First-principles data

When CHOH_ad on the ruthenium (0001) facet already bearing Cp ligands at a surface density of 1.9 nm⁻² (1.59 nm² surface supercell) is calculated with r²SCAN+rVV10//rev-vdW-DF2 (remark: the same calculation in rev-vdW-DF2 missed its lab check on clean surfaces; an adsorbed state may be short-lived), the energy of formation from CH4(g), H2O(g) and H2(g) is 1.26 eV.